Computed values

monoclinic barium tungsten nitride (BaWN$_{3}$) in C2/m, No. 12, Se atom occupying a N lattice site (next to 1 N), sublattice concentration 1/18 | r²SCAN | mean distance from the doped site to its nearest neighbour 1.916 Å | change in volume per atom 2.585 %
monoclinic TaMo$_{2}$S$_{3}$Se$_{3}$ in Cm, No. 8, 2D slab, 1L | rVV10 | density of states within about 0.2 eV of the Fermi level 0.409 states/eV per atom